Simulation summary

Q: What does r²SCAN+rVV10 give for LiLa₃Bi₅ in P6₃/mcm?
A: The calculated density is 9.07 g/cm³, the cohesive energy is 3.90 eV/atom and the electronic DOS g(EF) is 0.59 per eV per atom.